- rhombohedral In2GaAlSe6 (space group R3): SevenNet-l3i5 (machine-learned potential) bulk modulus 60 GPa
- SnPb (space group Fm-3m): DFT-PBEsol bulk modulus 47 GPa
- trigonal MnCdTe2 (space group P-3m1): PET-OMat-S (machine-learned potential) bulk modulus 47 GPa; vs measured: Cd0.5Mn0.5Te (alloy, zincblende, F-43m): bulk modulus = 40 GPa (ultrasonic)
- rhombohedral Li4PdCdPb2 (space group R3m): PET-OMAD-S (machine-learned potential) bulk modulus 46 GPa
- rhombohedral AlIn3NSb3 (space group R3m): PET-OMat-S+D3(BJ) (machine-learned potential) (remark: doubtful: the cell is unstable against strain in DFT) bulk modulus 49 GPa
- tetragonal Yb2SO (space group P4/mmm): MACE-MPA-0+D3(BJ) (machine-learned potential) bulk modulus 108 GPa
- cubic TaC (space group F-43m): PET-OMat-S (machine-learned potential) bulk modulus 220 GPa; vs measured: TaC (rock salt, Fm-3m): bulk modulus = 283 GPa (single crystal, from measured single-crystal elastic constants)
- α-Sn (space group Fd-3m): MACE-MPA-0 (machine-learned potential) bulk modulus 36 GPa; vs measured: bulk modulus = 42.5 GPa (semiconducting form)
- GaAlPSb (space group I-4m2): DFT-PBEsol bulk modulus 66 GPa
- B2 PtAl (space group Pm-3m): MS2 bulk modulus 199 GPa
- PdCo2Ni (space group P4/mmm): PET-OMat-S (machine-learned potential) bulk modulus 173 GPa
- rhombohedral Ta5W2C7 (space group R-3m): PET-OMat-S (machine-learned potential) bulk modulus 323 GPa